compound; symmetry; theory; energy of mixing from Cu and Au in the P63/mmc structure [meV/atom]
Cu7Au; P-6m2; RPA@r2SCAN; -20.93